Simulation summary

Calculations on the BaGa2Si2 (1 1 0) surface (Cmcm) (thickness t = 11.9 Å) with SevenNet-l3i5 (machine-learned potential) yield a surface energy of 0.59 J/m². With HSEsol, we obtain for the YNi4GaAl2 (10-10) surface (R-3m) (thickness t = 3.5 Å) (remark: doubtful: it includes the strain energy of another functional's geometry) a surface energy of 1.94 J/m². Calculations on the (100) surface of AgCuHgSiS4 (I-4) (11.0 Å film) with DFT (LDA) (remark: doubtful: it includes the strain energy of another functional's geometry) yield a surface energy of 0.79 J/m². With HSEsol, we obtain for the TaNiGe (0 0 1) surface (Pnma) (thickness t = 14.2 Å) (remark: doubtful: it includes the strain energy of another functional's geometry) a surface energy of 3.04 J/m². Calculations on the (110) surface of Zr2Ni2In (Cmmm) (11.3 Å film) with BEEF-vdW (remark: doubtful: it includes the strain energy of another functional's geometry) yield a surface energy of 1.88 J/m². Calculations on the (10-10) surface of Rb2AuCl (R-3m) (8.1 Å film) with hybrid DFT (HSE06) yield a surface energy of 0.23 J/m². With DFT-PBEsol, we obtain for the Ti3WRu2 (1 1 0) surface (P4/mmm) (thickness t = 4.3 Å) a surface energy of 2.64 J/m². With hybrid DFT (HSE06), we obtain for the PtPd8As2 (1 1 0) surface (C2/m) (thickness t = 11.5 Å) (remark: doubtful: it includes the strain energy of another functional's geometry) a surface energy of 1.27 J/m². With DFT (r2SCAN), we obtain for the CsSrBr3 (10-11) surface (R-3) (thickness t = 13.4 Å) a surface energy of 0.20 J/m². Calculations on the (11-20) surface of InGaPSb (P3m1) (8.4 Å film) with DFT (r2SCAN) yield a surface energy of 0.23 J/m². Calculations on the SrNi4Ga2 (1 0 1) surface (I4/mcm) (thickness t = 5.2 Å) with hybrid DFT (HSE06) (remark: doubtful: it includes the strain energy of another functional's geometry) yield a surface energy of 1.16 J/m². Calculations on the (010) surface of MnCu2Zn6 (C2/m) (3.8 Å film) with DFT (r2SCAN) (remark: not the ground state) yield a surface energy of 1.25 J/m².